Computed values

Calculations on tetragonal CuCa₂N₂ (space group I4/mmm) with DFT (r2SCAN) yield a formation enthalpy of -0.71 eV/atom. Calculations on rhombohedral RbZr₂P₃O₁₂ (space group R3̄c) with DFT (r2SCAN) yield a formation enthalpy of -2.97 eV/atom. With DFT (r2SCAN), we obtain for tetragonal MoNb₂B₂ (space group P4/mbm) a formation enthalpy of -0.72 eV/atom. Calculations on monoclinic Sr₅Ba (space group C2/m) with DFT (r2SCAN) yield a formation enthalpy of -0.02 eV/atom.